First-principles data

RPBE predicts that Cu (fcc) sigma-3 (112)[11̄0] symmetric tilt grain boundary containing Pd (one solute atom per 0.63 nm²) (remark: the same calculation in r2SCAN missed its lab check) has an E_seg at the most favorable segregation site, relative to a substitutional site in bulk Cu (negative if bound) of -0.10 eV.
r²SCAN gives interfacial Co in the Cu(111)/N-TaN(0001) coincidence interface (N-terminated TaN, WC structure type) (substituting on the most open Cu site, one solute atom per 0.66 nm², matched at 4:3 surface cells, rotated by 30°, TaN strained by -0.6% and -0.6%) (remark: not checked against measurements; an idealized interface, with no sites tried inside the TaN) an impurity segregation energy with respect to the substitutional position in bulk Cu (negative = attractive) of 0.01 eV.
r²SCAN predicts that S-segregated Cu(111)/wz-AlN(0001̄) coincidence interface, N-terminated (substituting for Cu 1.5 Å from the interface plane, one solute atom per 0.72 nm², matched at 13:9 surface cells, rotated by 13.9°, AlN strained by -2.2% and -2.2%) (remark: not checked against measurements; an idealized interface, with no sites tried inside the AlN) has an impurity segregation energy with respect to the substitutional position in bulk Cu (negative = attractive) of -0.89 eV.
r²SCAN predicts that Pd at the Cu/SiO₂ coincidence phase boundary, (111) plane of Cu against the O-terminated (0001) plane of α-quartz SiO₂ (substituting for Cu 1.1 Å from the interface plane, one solute atom per 0.66 nm², matched at 4:1 surface cells, rotated by 0°, SiO2 strained by 2.8% and 2.8%) (remark: not checked against measurements; an idealized interface, with no sites tried inside the SiO2) has an impurity segregation energy with respect to the substitutional position in bulk Cu (negative = attractive) of 0.08 eV.